formula, space group, case, functional, lattice thermal conductivity within one 100 nm grain (a) [W/(m K)], lattice thermal conductivity within one 100 nm grain (b) [W/(m K)], lattice thermal conductivity within one 100 nm grain (c) [W/(m K)]
PbGe(PO4)2, C2/c, at 600 K, DFT (r2SCAN), 0.87, 1.4, 1.1